With r²SCAN, we obtain for a Ta dopant on an Y site (Ta_Y) in Y2CuGeBi (space group No. 194) (sublattice concentration 1/12) an a-axis length of 4.245 angstrom, a unit-cell edge length c of 14.91 angstrom, a mean dopant-site bond length (CN = 9) of 2.889 angstrom and a ΔV_atom/V_atom of -2.295 %. Calculations on Ti substituting for La (8-fold site) in La2SiO5 (space group P21/c) (1 in 8) with DD-PBE0 yield a theoretical largest gap near EF of 4.645 eV, a theoretical HOMO-LUMO gap of 4.645 eV, a total spin moment ms of the cell of 1 μ_B and a largest single-site spin moment (m_max) of 0.750 μ_B. Experimentally, La2SiO5 (P21/c) has an optical gap of 4.94 eV (undoped, indirect-allowed Tauc plot, diffuse reflectance). With GGA-PBEsol, we obtain for O substituting for F in BaRhF6 (space group R-3m) (5.56% O) a mean density of states in a window of roughly ±0.4 eV centred on EF of 0.510 states/eV per atom, a near-EF spin polarization of -45.91 %, a total spin moment ms of the cell of 4 μ_B and a largest single-site spin moment (m_max) of 0.766 μ_B. Calculations on ordered In0.3Ga0.5Al0.2As0.2Sb0.8 (space group No. 6) with PET-OMat-S+D3(BJ) (machine-learned potential) yield a K0 of 49 GPa. With r²SCAN, we obtain for a neutral In vacancy (next to 4 In and 8 Ir) in Ir5In3 (space group Cmmm) (32-atom cell) an avg. 1NN radial relaxation around the defect (+ outward, − inward) of -0.083 angstrom and a max. displacement of host atoms of 0.209 angstrom. With GGA-PBEsol, we obtain for Sc substituting for Y (3-fold site) in Y5Ir2Pb (space group Fmmm) (1 in 20) a mean density of states in a window of roughly ±0.4 eV centred on EF of 0.940 states/eV per atom. Calculations on the (001) inverse perovskite Ba3GeO surface (space group No. 62) (14.9 Å slab) with GGA-PBEsol yield an electron affinity χ of 1.54 eV. Calculations on the (100) surface of Nb5Bi (space group Cmmm) (4.6 Å film) with PET-MAD-S 1.6 (machine-learned potential) yield a surface energy of 1.79 J/m2. With GGA-PBEsol, we obtain for Pt5Ag3 (space group Cmmm) a K0 of 214 GPa. With HSE, we obtain for Ta4W3Mo4 (space group No. 12) a mean density of states in a window of roughly ±0.4 eV centred on EF of 0.453 states/eV per atom. With r²SCAN, we obtain for a neutral vacant B site (Va_B) in LaCoBC (space group No. 129) (32 atoms/cell) a mean density of states in a window of roughly ±0.4 eV centred on EF of 0.677 states/eV per atom, a total spin moment ms of the cell of 0.000 μ_B and a largest single-site spin moment (m_max) of 0.000 μ_B. Calculations on a neutral Li interstitial in MgBiO3 (space group R-3) (70-atom cell) with HSE yield a theoretical HOMO-LUMO gap of 0.000 eV. Calculations on Pb4SnSe5 (space group No. 166) with WC yield a theoretical HOMO-LUMO gap of 0.069 eV. With GGA-PBEsol, we obtain for Pd substituting for Ru (site 3 of 7) in Ru7Ir5 (space group P3m1) (3.57% Pd) a mean density of states in a window of roughly ±0.4 eV centred on EF of 0.897 states/eV per atom. Calculations on Li substituting for Al in rhombohedral BiAlO3 (space group R3c) (1 in 8) with r²SCAN+rVV10 yield an energy of substitution of 6.21 eV. Calculations on an atomically thin sheet of ordered Zr0.5Ti0.5SeTe (space group No. 6) (1-layer slab) with HSE06+D3(BJ) yield a theoretical energy band gap of 0.00 eV. With PET-OMAD-S (machine-learned potential), we obtain for ordered Mg0.2Cd0.6Zn0.2S0.6Se0.4 (space group No. 8) a GH of 18.11 GPa, a Hill Young's modulus EH of 49.14 GPa, a Γ-point frequency of the computational cell's topmost phonon branch of 334.8 cm⁻¹, an energy of mixing ΔE_mix (reference states: Cd4ZnS3Se2 and Mg4ZnS3Se2, both in space group Cm) of 8.362 meV per atom, a νH of 0.357 and a longitudinal acoustic velocity (polycrystalline average) of 4.187 km s⁻¹. With HSE, we obtain for In4AlPAs4 (space group I-4m2) an a-axis length of 4.228 angstrom, a unit-cell edge length c of 29.89 angstrom, a density of 5.079 g/cm³, a mean nearest-neighbour (NN) spacing of 2.569 angstrom and a separation of the closest pair of atoms of 2.496 angstrom. Calculations on CoNi3Cu4 (space group P4mm) with GGA-PBEsol yield a mean density of states in a window of roughly ±0.4 eV centred on EF of 0.880 states/eV per atom, a near-EF spin polarization of -54.62 % and a largest single-site spin moment (m_max) of 1.657 μ_B. With r²SCAN+rVV10, we obtain for an I dopant on a Te site (I_Te) (site 1 of 4) in TiMoTe4 (space group No. 164) (sublattice concentration 1/24) an a-axis length of 3.641 angstrom, a mean dopant-site bond length (CN = 3) of 2.829 angstrom and a ΔV_atom/V_atom of 0.229 %. Calculations on a Pb dopant on a Cd site (Pb_Cd) in cubic cadmium selenide (space group No. 216) (sublattice concentration 1/16) with r²SCAN yield an a-axis length of 6.176 angstrom, a mean dopant-site bond length (CN = 4) of 2.916 angstrom and a ΔV_atom/V_atom of 2.107 %. Calculations on a (001)-oriented film of Sc2GaSn3 (~8 Å thick, indexed on the ordered crystal's axes, outermost Sn replaced by Zn) with LDA (remark: doubtful) yield a mean density of states in a window of roughly ±0.2 eV centred on EF of 0.944 states/eV per atom. Calculations on Mg2Pd5PtB (space group No. 107) with r²SCAN yield a mean density of states in a window of roughly ±0.4 eV centred on EF of 0.467 states/eV per atom and an energy of mixing ΔE_mix (reference states: Mg2Pt6B and Mg2Pd6B, both in space group Fm-3m) of -11.18 meV per atom. With N12, we obtain for a neutral Fe vacancy (site 2 of 6) in MnFe14Co (space group Cmmm) (32-atom cell) a mean density of states in a window of roughly ±0.4 eV centred on EF of 1.099 states/eV per atom, a near-EF spin polarization of 20.78 %, a total spin moment ms of the cell of 64.6 μ_B and a largest single-site spin moment (m_max) of 2.279 μ_B. With r²SCAN, we obtain for Pt substituting for Ir in FeIr3 (space group Pm-3m) (8.33% Pt) a mean density of states in a window of roughly ±0.4 eV centred on EF of 0.805 states/eV per atom and a near-EF spin polarization of 20.94 %. Calculations on a Cr dopant on an Al site (Cr_Al) (6-fold site) in δ-Al3Ni2 (sublattice concentration 1/18) with GGA-PBEsol yield a mean density of states in a window of roughly ±0.4 eV centred on EF of 0.386 states/eV per atom, a near-EF spin polarization of 17.94 %, a total spin moment ms of the cell of 3.055 μ_B and a largest single-site spin moment (m_max) of 2.617 μ_B. With r²SCAN+SOC, we obtain for the (001) ordered Si0.5Sn0.5 surface (space group No. 199) (3.6 Å thick hydrogen-passivated film) an electron affinity χ of 3.14 eV. With HSE, we obtain for a neutral Ge-on-Mo antisite (Ge_Mo) in MoGeO4 (space group No. 109) (24-atom simulation cell, with respect to the elemental phases) (remark: doubtful: it includes the strain energy of another functional's geometry) an energy of formation of 0.90 eV. Calculations on a neutral vacant O site (Va_O) (next to 2 Ni and 1 Te) in Ag3Ni3TeO8 (space group No. 12) (30 atoms/cell) with r²SCAN yield an avg. 1NN radial relaxation around the defect (+ outward, − inward) of 0.013 angstrom and a max. displacement of host atoms of 0.229 angstrom. Calculations on a (10-11)-oriented film of PtAg2 (thickness ≈ 11 Å, indexed as {511} in the underlying cubic cell, Pd substituted for the outermost Ag) with r²SCAN yield a vacuum work function of 5.01 eV. With r²SCAN+rVV10, we obtain for the (010) Fe2CoNi3 surface (space group No. 65) (10.4 Å slab) a magnetic moment of 1.61 μB per atom. Calculations on the (11-20) MgNi4P2 surface (space group No. 166) (7.5 Å slab) with GGA-PBEsol yield a mean density of states in a window of roughly ±0.2 eV centred on EF of 0.706 states/eV per atom.